tetragonal ZnAu4Cu3 (No. 139)
functional: r2SCAN
bulk modulus B: 152 GPa

orthorhombic Mn3Rb2Se4 (No. 72)
functional: r²SCAN+rVV10
second-order elastic constant C44: 16.3 GPa
second-order elastic constant C55: 14.0 GPa
second-order elastic constant C66: 19.4 GPa

MgZrIrPt (F-43m)
functional: r2SCAN
reflectance trough wavelength: 490 nm
dip reflectivity R_dip: 37 %

trigonal AuSrBa (No. 156)
functional: r²SCAN+rVV10
imaginary dielectric function ε2 (interband only) at 3 eV: 1.6
imaginary dielectric function ε2 (interband only) at 5 eV: 3.4

tetragonal Au2Nb5 (No. 139)
functional: r2SCAN
imaginary dielectric function ε2 (interband only) at 0.5 eV: 87
imaginary dielectric function ε2 (interband only) at 0.75 eV: 37
imaginary dielectric function ε2 (interband only) at 1 eV: 32
imaginary dielectric function ε2 (interband only) at 1.25 eV: 34
imaginary dielectric function ε2 (interband only) at 1.5 eV: 29
imaginary dielectric function ε2 (interband only) at 2 eV: 25

tetragonal AgCuPt (No. 107)
functional: r2SCAN
reflectance trough wavelength: 700 nm
dip reflectivity R_dip: 59 %

tetragonal Fe2CaO4 (No. 141)
functional: r²SCAN+U
nearest-neighbour Fe–O distance: 2.05 angstrom
nearest-neighbour Ca–O distance: 2.18 angstrom

orthorhombic SbS2H (No. 62)
functional: r²SCAN+rVV10
electric field gradient Vzz at Sb: -23.7 ×10²¹ V/m²
η of the EFG at Sb: 0.05
magnitude of e²qQ/h at the Sb site: 312 MHz
highest zero-field quadrupole resonance frequency of the Sb nuclei: 93.4 MHz
electric field gradient Vzz at H: 2.09 ×10²¹ V/m²
η of the EFG at H: 0.01

tetragonal Sn4AuAg3Sr2 (No. 115)
functional: r2SCAN
perceptual lightness L*: 71
CIELAB a*: 12
color parameter b*: -4
C*: 13

hexagonal Ga3Zr5 (No. 193)
functional: r2SCAN
Zr 4d contribution to N(EF) in states per eV per Zr atom: 0.88
Ga 4s contribution to N(EF) in states per eV per Ga atom: 0.007
Ga 4p contribution to N(EF) in states per eV per Ga atom: 0.15

tetragonal Mo2WTa3 (No. 123)
functional: r2SCAN
optical reflectivity R at 450 nm: 49 %
optical reflectivity R at 550 nm: 49 %
optical reflectivity R at 633 nm: 54 %
optical reflectivity R at 650 nm: 55 %

YMg4 (I4/m)
functional: r2SCAN
average Bader charge of Y: 0.88 e
average Bader charge of Mg: -0.22 e

D03 NiFe3
functional: r²SCAN + SOC
μ₀M_spin: 2.36 T

La5O2NS4 (C2/m)
functional: r2SCAN
me* (DOS): 1.5 m0
effective density of states at the conduction band edge at 300 K: 4.8e+19 cm⁻³
energy separation to the next conduction band: 0.13 eV
hole mass: 2.4 m0
hole DOS mass mdh: 4.5 m0
VB effective density of states at 300 K: 2.4e+20 cm⁻³

tetragonal Au2CuSc3 (No. 123)
functional: r2SCAN
rigidity modulus: 43.8 GPa
elastic modulus: 116 GPa
Poisson's coefficient ν: 0.32
theoretical density: 8.82 g/cm3
inverse volume compressibility: 109 GPa
elastic anisotropy (universal index): 0.43

hexagonal AgLa3GeTe7 (No. 173)
functional: HSE06
theoretical direct band gap: 1.19 eV
theoretical E_gap with SO coupling: 0.81 eV
theoretical minimum direct band gap with spin-orbit coupling: 0.95 eV

monoclinic ReLi5O5 (No. 12)
functional: r2SCAN
remark: With all its spins parallel, the crystal lies 49 meV per spin above this order in r2SCAN, which is far less than in the model. So its spins don't follow the model, and none of these values can be relied on
mean Re spin magnetic moment including the spin polarization it induces: 1.52 Bohr magnetons

monoclinic PdFeTi6 (No. 12)
functional: r2SCAN
n(Ti 3d) per atom summed over filled states: 3.0
occupied Ti 3d band centre relative to EF: -1.50 eV
n(Fe 3d) per atom summed over filled states: 7.0
occupied Fe 3d band centre relative to EF: -2.14 eV
n(Pd 4d) per atom summed over filled states: 9.2
occupied Pd 4d band centre relative to EF: -3.66 eV

GaAlCrF6 (C2)
functional: r²SCAN+U shifted to the HSE06 gap
n(0): 1.50
high-frequency dielectric constant: 2.26
RI at 589 nm: 1.52
long-wavelength birefringence: 0.009
birefringence Δn at 589 nm: 0.010
Abbe number: 45

hexagonal NbS2 (No. 187)
functional: r²SCAN+rVV10
formation enthalpy: -1.2 eV atom⁻¹
experiment: NbS2 (phase not stated): formation enthalpy = -1.23 eV/atom (298.15 K)

orthorhombic SnZnSr2S5 (No. 36)
functional: r2SCAN
energy separation between the two highest valence bands: 0.05 eV

orthorhombic CuAcSrO4 (No. 63)
functional: r2SCAN
atomic volume: 14 A^3/atom

monoclinic RhCr2RbO8 (No. 12)
functional: r2SCAN
me*[100]: 0.82 m0
effective electron mass in the b direction: 0.95 m0
conduction-band effective mass normal to the (001) plane: 37 m0

Rb3K2As4 (C2/m)
functional: r²SCAN+rVV10
formation enthalpy: -0.6 eV atom⁻¹

monoclinic GaAgSc (No. 12)
functional: r2SCAN
imaginary dielectric function ε2 (interband only) at 0.5 eV: 47
imaginary dielectric function ε2 (interband only) at 0.75 eV: 51
imaginary dielectric function ε2 (interband only) at 1 eV: 34
imaginary dielectric function ε2 (interband only) at 1.25 eV: 22
imaginary dielectric function ε2 (interband only) at 1.5 eV: 17
imaginary dielectric function ε2 (interband only) at 2 eV: 12

hexagonal AlNi6Ta (No. 194)
functional: r2SCAN
n(Ta 5d) per atom summed over filled states: 4.1
occupied Ta 5d band centre relative to EF: -3.57 eV
n(Ni 3d) per atom summed over filled states: 8.9
occupied Ni 3d band centre relative to EF: -2.18 eV
n(Al 3p) per atom summed over filled states: 2.5
occupied Al 3p band centre relative to EF: -4.43 eV

trigonal NpPbKCl6 (No. 163)
functional: r²SCAN+U
nearest-neighbour Np–Cl distance: 2.76 angstrom
nearest-neighbour Pb–Cl distance: 2.90 angstrom
nearest-neighbour K–Cl distance: 3.18 angstrom

orthorhombic ScYGe2 (No. 26)
functional: r2SCAN
n(Ge 4p) per atom summed over filled states: 3.0
occupied Ge 4p band centre relative to EF: -2.97 eV

tetragonal Ga4Ir3Sr (No. 123)
functional: r2SCAN
rigidity modulus: 36.6 GPa
elastic modulus: 101 GPa
Poisson's coefficient ν: 0.38
theoretical density: 10.6 g/cm3
inverse volume compressibility: 134 GPa
elastic anisotropy (universal index): 0.43

cubic AlMo2Sc (No. 216)
functional: r2SCAN
LSPR quality factor −ε′/ε″ (λ = 633 nm): 0.01
total solar absorptance of an opaque surface: 41 %
visible light transmittance of a 10 nm film: 26 %
mean imaginary dielectric constant ε₂ due to interband transitions at wavelengths of 800 to 2500 nm: 61

Fe4P3 (C2/m)
functional: r2SCAN
second-order elastic constant C46: 18.3 GPa

triclinic TiN3Cl3 (No. 2)
functional: r²SCAN+rVV10 shifted to the HSE06 gap
589 nm refractive index along an indicatrix axis inclined at 32° to a: 1.99
n(589 nm) at 44° from the b axis: 2.04
n(589 nm) at 46° from the b axis: 2.47